Simulation summary

With r2SCAN+rVV10, we obtain for InHfPSe$_{6}$ (P$\bar{1}$) a volume of 27 Å³/atom.
Calculations on ThMn$_{3}$Au$_{2}$ (P6/mmm) with LDA, by the generalised Bloch theorem yield a gain of a spin spiral over the lowest collinear order, by the generalised Bloch theorem of 0.0 meV per magnetic atom.
Calculations on Na$_{2}$IrSiO$_{6}$ (P2$_{1}$/c) with hybrid DFT (HSE06) yield a calculated least direct gap of 1.51 eV, a density of 6.29 g/cm³ and an energy above competing phases of 227 meV/atom.
Calculations on AgGa$_{6}$As$_{9}$ (F$\bar{4}$3m) with r2SCAN+rVV10 yield a volume of 23 Å³/atom.
With DFT (r2SCAN), we obtain for the (11-22) surface of LaBeGa (P-6m2) a surface energy of 1.2 J/m2.
Calculations on the (100) surface plane of Fe$_{9}$Co$_{4}$ (I4/m) with DFT (r2SCAN) yield a surface energy of 2.8 J/m2.
With r2SCAN+rVV10, we obtain for RuPSe (P2$_{1}$/c) a net magnetic moment of 0.0 μB/atom.
Calculations on the (312) surface plane of Fe$_{4}$Ir (I4/m) with DFT (r2SCAN) yield a work function of 4.3 eV.
With r2SCAN+rVV10, we obtain for CuAuSe$_{2}$ (C2/m) a formation energy of -0.1 eV/atom.
With DFT (r2SCAN), we obtain for ScZr$_{2}$O$_{3}$ (P$\bar{6}$2m) a volume of 13 Å³/atom.
Calculations on the (100) surface plane of YNi$_{2}$Pd$_{4}$ (Cmmm) with DFT (PBEsol) yield a work function of 4.5 eV.
With r2SCAN+rVV10, we obtain for Ga$_{2}$O$_{2}$(SeO$_{3}$) (Pbcm) a density of 4.53 g/cm³, an energy above competing phases of 66 meV/atom and a cohesive energy of 4.44 eV/atom.
Calculations on CsCeMnCl7 (P42/mmc) with r2SCAN+U yield a volume of 29 Å³/atom.
Calculations on zincblende CrN with DFT (r2SCAN) yield a shear modulus of 97 GPa and a Young's modulus of 253 GPa. Measurements on CrN (Fm-3m) find a Young's modulus of 400 GPa (298 K).
Calculations on NaCu3Te2 (R3m) with hybrid DFT (HSE06) yield a calculated least direct gap of 1.06 eV and a calculated band gap with spin-orbit coupling of 0.84 eV.
Calculations on WRh$_{3}$As$_{5}$ (P2$_{1}$/c) with r2SCAN+rVV10 yield a density of 9.73 g/cm³, an energy above competing phases of 123 meV/atom, a cohesive energy of 4.96 eV/atom and a states at Fermi level of 0.36 per eV per atom.
Calculations on SrCa2Cr2O7 (Cmcm) with r2SCAN+U yield a density of 4.60 g/cm³ and an energy above competing phases of 37 meV/atom.
Calculations on Au2Sn2O3 (P-1) with r2SCAN+rVV10 yield a formation energy of -1.2 eV/atom.
Calculations on Ca2ZrSe4 (Cmmm) with the learned potential PET-MAD, at its own relaxed structure and not DFT's yield a volume in a learned potential, at its own relaxed structure of 28.19 Å³ per atom, a formation energy in a learned potential, at its own relaxed structures of -1.979 eV per atom and an energy above rivals in a learned potential, at its own relaxed structures of 24 meV per atom.
Calculations on NiPd$_{8}$Be$_{7}$ (Pm$\bar{3}$m) with DFT (r2SCAN) yield a shear modulus of 66.1 GPa and a Young's modulus of 178 GPa.
Calculations on NdPd3H4 (I4/mmm) with r2SCAN+rVV10 yield a volume of 11 Å³/atom.
Calculations on CoNi3Si2 (Pmn21) with DFT (r2SCAN) yield a formation energy of -0.5 eV/atom.
Calculations on Fe6SnGe (P4/mmm) with DFT (r2SCAN) yield a largest atomic moment of 2.74 μB, a magnetisation of 1.74 T, a size of the spin polarisation at Fermi level of 40 % and a lead of parallel spins over the best other order of 37 meV per magnetic atom.
Calculations on AlSn$_{3}$Sb$_{3}$ (R3m) with r2SCAN+rVV10 yield a volume of 31 Å³/atom.